First-principles data

Crystal, Space group, System, Theory, Result
NiAs-type VP, P63/mmc, "(10-10) facet, 10.7 Å thick film", PBEsol, surface energy 1.90 J/m²
rhombohedral In2CdPdLi4, R3m, "Zn dopant on a Cd site (Zn_Cd), 1 out of 4", PBE, density of states within about 0.4 eV of the Fermi level 0.338 states/eV per atom